Calculated properties

Formula; Space group; Functional; Calculated largest energy gap near the Fermi level [eV]; Calculated E_LUMO − E_HOMO [eV]
BSeS; P-1; TASK; 2.447; 2.447